W₂RuSe₄ [P1̄, #2]
functional: r2SCAN+D3(BJ)-ATM+SOC
remark: doubtful: it includes the strain energy of another functional's geometry
heat of formation: -0.52 eV per atom

BeZn4Se3Te2 [Imm2]
functional: r2SCAN+SOC
remark: doubtful: it includes the strain energy of another functional's geometry
heat of formation: -0.69 eV per atom

RhNi₅Cu₆ [P2/m, #10]
functional: hybrid DFT (HSE06)
remark: doubtful: it includes the strain energy of another functional's geometry
heat of formation: 0.03 eV per atom

BaGa₂Ge₂ [P3̄m1, #164]
functional: BLYP
remark: doubtful: it includes the strain energy of another functional's geometry
heat of formation: -0.29 eV per atom